Calculated properties

crystal & symmetry & system & method & remark & result & measured \\
\hline
cubic intermetallic ZrPtNi$_{4}$ & F$\bar{4}$3m & - & HSE03 & - & mean atomic volume 12.7 Å³ per atom & - \\
Heusler SnPd$_{2}$Lu & - & under +2.25% shear between [001] and [110] & optPBE-vdW & without LO-TO splitting & highest Γ-point phonon frequency 136 cm⁻¹ & - \\
C & Fd-3m & -3% biaxial strain in the (110) plane & DFT (r2SCAN) & without LO-TO splitting & highest Γ-point phonon frequency 1440 cm⁻¹ & unstrained C (diamond, Fd-3m): highest zone-centre phonon = 1331 cm⁻¹ (Raman) \\
orthorhombic intermetallic Re$_{2}$FeAl & Pmmm & - & DFT (PBEsol) & doubtful & near-Fermi-level density of states (DOS, window half-width ≈ 0.4 eV) 0.856 states/eV per atom; largest local spin magnetic moment μ$_{spin}$ 1.003 μB & - \\
trigonal intermetallic La$_{2}$GdPb$_{9}$ & P$\bar{3}$m1 & - & DFT (r2SCAN) & - & formation energy from the elements -0.50 eV/atom & - \\
triclinic NbS$_{2}$IBr & P$\bar{1}$ & - & r2SCAN+D3(BJ) & - & calculated band gap E$_{g}$ 1.59 eV & - \\
orthorhombic Ga$_{2}$In$_{2}$N$_{3}$As & Pmm2 & - & AM05 & - & near-Fermi-level density of states (DOS, window half-width ≈ 0.2 eV) 0.107 states/eV per atom & - \\
rhombohedral copper selenide Cu$_{3}$Se$_{2}$ & R32 & - & DFT (LDA) & - & near-Fermi-level density of states (DOS, window half-width ≈ 0.2 eV) 0.866 states/eV per atom & - \\